Computed values

[DD-RSH-CAM + a hydrogenic model with r2SCAN's band mass] ordered Ga0.875Al0.125As (F-43m), substitutional S impurity at the As site, ordered alloy, 16e site, 1 Al + 3 Ga neighbours at a mean 2.45 Å (remark: spin-orbit coupling matters here, and is left out; this method missed its lab check): transition level above valence band (+1/0) = 1.71 eV, transition level below conduction band (+1/0) = 0.00 eV
[DD-PBE0 on HSE06 geometries] InGaZnO4 (P2/m), Rh on Ga's site, Ga and Zn ordered in rows, charge 0, spin 1, about Cs symmetry, nucleus: O with 1 Rh at 2.01 Å and 3 In at 2.21 to 2.24 Å, 2.01 Å from the atom with the most spin: isotropic ¹⁷O hyperfine coupling a = -0.90 MHz, axial ¹⁷O hyperfine coupling b (A∥ = a + 2b) = 1.72 MHz, quadrupole coupling eQVzz/h of ¹⁷O = -3.43 MHz, net spin on the atom (in its Voronoi cell) = 0.007 electrons
[DFT (r2SCAN)] indium phosphide (InP), defect pair of a substitutional O impurity at the P site and a substitutional Mg impurity at the In site, charge 0, C3v symmetry, local vibrational mode: the highest of 4, shared by the defect's Mg and O (remark: may lie within the host's longitudinal optical band): harmonic wavenumber = 358 cm-1, harmonic wavenumber (64-site cell, one k-point) = 359 cm-1, harmonic wavenumber (¹⁸O in place of ¹⁶O at the defect's O) = 347 cm-1, harmonic wavenumber (²⁶Mg in place of ²⁴Mg at the defect's Mg) = 355 cm-1
[DFT (PBEsol)] Ti_3 on single-layer MoSe2, lowest-energy geometry found, no chemical reaction with the support (remark: the same calculation in r2SCAN+rVV10 missed its lab check; rests on an intact structure that is metastable against reacting with the surface; a cluster changed between flat and heaped in this method): binding energy per atom against isolated adatoms (positive if bound) = 1.49 eV, energy to detach one atom as an isolated adatom = 3.12 eV, energy per atom relative to the bulk metal = 1.83 eV, binding energy per atom against free atoms (positive if bound) = 4.00 eV